First-principles data

* gaseous InH2(NiPr2), name: (diisopropylamido)dihydridoindium: ωB97M-V without VV10//ωB97X-D3(BJ) (remark: not checked against measurements) rotationally averaged electronic polarisability in the static limit 18.3 Å^3
* gaseous GeHF2, name: difluorogermyl radical: ωB97M-V without VV10//ωB97X-D3(BJ) (remark: not checked against measurements) rotationally averaged electronic polarisability in the static limit 4.68 Å^3